{"compound": "HfCl4 adsorbed on H-terminated 4H-SiC(0001), with one H on each top Si atom", "system": "coverage 1.02 per nm², intact", "method": "ωB97M-V//r²SCAN+rVV10", "remark": "not checked against measurements", "adsorption energy (negative if bound) [eV]": -0.41}